Compound	Symmetry	Method	Calculated VBM–CBM gap [eV]	measured
lead scandium antimonate	R3	DD-r2SCANH with spin-orbit coupling	4.34	-
Sr3Cr2Re2O12	P-4m2	r2SCAN	0.00	-
KBiTi₂O₆	P4mm	HSE06	3.70	K0.5Bi0.5TiO3 (alloy, P4mm): optical gap = 3.01 eV (ceramic, direct, (αhν)^2 plot, UV-visible Tauc plot)
AgAl₅S₈	C2/m	HSE06	0.16	-
MgIrSb	F4̄3m	r2SCAN	0.00	-
P₂H₄Cl₂	P1̄	r2SCAN+D4	2.39	-
AgCa2YSe4	Cmmm	HSE06	2.64	-
ordered SiSb₀.₅As₀.₅	R3m	HSE06	0.99	-